crystal; symmetry; case; functional; remark; result; experimental value
RhF3; R-3c; -; optB88-vdW//rev-vdW-DF2; on a k-mesh that can miss the band edges; calculated VBM–CBM gap 0.9 eV; -
dysprosium-doped Hf0.5Zr0.5O2, antipolar orthorhombic phase (Pbca), 18.8% of cation sites doped, 4.69% of oxygen sites vacant as compensation; -; σ = 0, single SQS configuration, Hf13Zr13Dy6O61; HSE06 on r²SCAN+rVV10 geometries; "not checked against measurements; the antipolar phase is strongly distorted; a more distorted form of the stress-free antipolar phase is lower; 4f levels left out"; calculated VBM–CBM gap (counting any defect levels) 5.4 eV; -
CaSnO3 (calcium stannate); Pnma; -; HSE06 on r²SCAN+rVV10 geometries; -; calculated VBM–CBM gap 4.3 eV; band gap = 4.4 eV (orthorhombic perovskite)
Pbca ZrO2 with 6.25% Sn cation-site substitution and 1.56% uncompensated O-site vacancies; -; σ = 0, single SQS configuration, Zr30Sn2O63; HSE06 on r²SCAN+rVV10 geometries; not checked against measurements; calculated VBM–CBM gap (counting any defect levels) 3.4 eV; -